DFT results

Crystal; Space group; System; Theory; Surface energy σ [J m-2]
PdK2Cs2Te2Cl2; Pbam, no. 55; (010) surface plane; r2SCAN+rVV10; 0.39
PdCaGe3; Pm-3n, no. 223; (110) surface plane, another cut; r²SCAN; 0.70